Calculations on N substituting for Te in Nb5Te4 [I4/m] (1 in 12) with r2SCAN+SOC yield an energy of substitution of 0.24 eV.
With EAM (force field), we obtain for the (001) surface of Ti2Mo [I4/mmm] (4.7 Å film) a specific surface energy of 1.44 J/m^2.